HfN6Nb2V3 (space group P3m1) by MACE-MPA-0 (machine-learned potential) => min. optical phonon freq. at Γ (imag. as negative) 24.84 cm-1